Calculated properties

## orthorhombic ordered ZrGe1.5Si0.5N4 (space group Imm2), V_Zr^{0}, relative to the pure elements, supercell of 28 atoms
r²SCAN results
formation energy E_f: 10.74 eV

## La2Pd4Ge3As (space group P4mm), neutral La vacancy (next to 4 As, 4 Ge and 8 Pd), 30-atom cell, from the pure elements
r2SCAN+SOC results
remark: doubtful: it includes the strain energy of another functional's geometry
formation energy E_f: 4.68 eV

## tetragonal Pt12Pd3Ga (space group P4/mmm), V_Pd^{0} (site 2 of 2), relative to the pure elements, supercell of 32 atoms
r²SCAN results
formation energy E_f: 0.72 eV

## TaTi2SnSe8 (space group P3m1), neutral Se vacancy (site 2 of 8), 36-atom cell, from the pure elements
rVV10 results
formation energy E_f: 0.69 eV

## monoclinic Nb2Mo3S7Se3 (space group Cm), Nb_Mo^{0} (next to 3 S and 3 Se), relative to the pure elements, supercell of 45 atoms
r²SCAN results
remark: doubtful: it includes the strain energy of another functional's geometry
formation energy E_f: -0.64 eV

## CrAsSe (space group P213), neutral Cr vacancy, 24-atom cell, from the pure elements
r2SCAN+rVV10 results
formation energy E_f: 3.47 eV

## monoclinic Hf4GaN2 (space group P2_1/m), V_Ga^{0}, relative to the pure elements, supercell of 28 atoms
SevenNet-0 (machine-learned potential) results
formation energy E_f: 1.42 eV

## orthorhombic Hf3TaC2N2 (space group Cmmm), V_Ta^{0}, relative to the pure elements, supercell of 32 atoms
LDA results
remark: doubtful: it includes the strain energy of another functional's geometry
formation energy E_f: 3.32 eV

## tetragonal Mg3Au12In (space group P4/mmm), V_Mg^{0} (site 2 of 2), relative to the pure elements, supercell of 32 atoms
GGA-PBEsol results
formation energy E_f: 1.97 eV

## Ti2Pt2Cu2InAl (space group P-4m2), neutral Ti-on-Al antisite, 32-atom cell, from the pure elements
SG4 results
formation energy E_f: 1.03 eV

## tetragonal Ca2Ir4ZnP3 (space group P-4m2), Zn_P^{0} (5-fold site), relative to the pure elements, supercell of 30 atoms
r2SCAN+SOC results
remark: doubtful: it includes the strain energy of another functional's geometry
formation energy E_f: 1.29 eV

## monoclinic In4HgTe3 (space group P2/c), V_In^{0} (next to 2 Hg and 4 Te), relative to the pure elements, supercell of 32 atoms
SevenNet-0 (machine-learned potential) results
formation energy E_f: 0.21 eV

## tetragonal ordered In2.5Ga0.5S4 (space group I-4), V_S^{0} (next to 4 In), relative to the pure elements, supercell of 28 atoms
GGA-PBEsol results
formation energy E_f: 1.20 eV

## tetragonal SrYGa (space group P4/nmm), H_i^{0}, relative to the pure elements, supercell of 24 atoms
HSE06 results
remark: doubtful: it includes the strain energy of another functional's geometry
formation energy E_f: -0.34 eV

## orthorhombic RbCO2 (space group Pbam), He_i^{0}, relative to the pure elements, supercell of 32 atoms
LDA results
remark: doubtful: it includes the strain energy of another functional's geometry
formation energy E_f: 0.20 eV

## monoclinic InGa4AlSb6 (space group Pm), V_Ga^{0} (site 2 of 4), relative to the pure elements, supercell of 24 atoms
SCAN+rVV10 results
remark: doubtful: it includes the strain energy of another functional's geometry
formation energy E_f: 2.24 eV

## tetragonal AgSn4Sb5 (space group I4/mmm), Sn_Ag^{0}, relative to the pure elements, supercell of 50 atoms
HSE06 results
remark: doubtful: it includes the strain energy of another functional's geometry
formation energy E_f: -0.78 eV

## KBiSSe (space group R3m), neutral S vacancy, 28-atom cell, from the pure elements
HSE06 results
formation energy E_f: 2.33 eV

## Sc5SiS5 (space group C2/m), neutral S-on-Si antisite, 44-atom cell, from the pure elements
LDA results
remark: doubtful: it includes the strain energy of another functional's geometry
formation energy E_f: -3.12 eV

## Hf2Ni9Sn (space group P4/mmm), neutral Ni vacancy (site 1 of 4), 48-atom cell, from the pure elements
GGA-PBEsol results
formation energy E_f: 1.14 eV

## rhombohedral Li2MgMnF6 (space group R3), Mn_Mg^{0}, relative to the pure elements, supercell of 40 atoms
r²SCAN results
formation energy E_f: 2.88 eV

## orthorhombic ordered YAs0.75Sb0.25 (space group Cmmm), V_Y^{0} (next to 5 As and 1 Sb), relative to the pure elements, supercell of 32 atoms
optB88-vdW results
remark: doubtful: it includes the strain energy of another functional's geometry
formation energy E_f: 5.78 eV

## α-CaB2H8 (space group Fddd), V_B^{0}, relative to the pure elements, supercell of 44 atoms
vdW-DF-cx results
remark: doubtful: it includes the strain energy of another functional's geometry
formation energy E_f: 2.88 eV

## cubic Ti2NbSn (space group Fm-3m), V_Ti^{0}, relative to the pure elements, supercell of 32 atoms
r²SCAN results
formation energy E_f: 2.03 eV